Calculated properties

monoclinic Sn2Ge2C (Cm, #8), (010) facet, 7.9 Å film
functional: PBEsol+D3(BJ)
calculated band gap: 0.16 eV

rhombohedral Ga4Al3InO12 (R3, #146)
functional: PBE
calculated band gap: 3.06 eV

monoclinic Ti3ZrCrN5 (Cm, #8)
functional: PBEsol
calculated band gap: 0.00 eV

rhombohedral MoW2C3 (R32, #155)
functional: r2SCAN
calculated band gap: 0.00 eV